First-principles data

hexagonal H4FeNBr3 [P63], phosphorus replacing nitrogen (P_N), on 1 of 4 sublattice sites | PBEsol+DMFT | largest lasting moment of a d shell in the paramagnet: 3.872 μB | largest instantaneous moment of a d shell: 3.889 μB
trigonal Ba3Sc2BiO9 [P-3m1], neutral barium-site vacancy (V_Ba) (site 2 of 2), 30-atom simulation cell | optB88-vdW | density of states within about 0.4 eV of the Fermi level: 0.774 states/eV per atom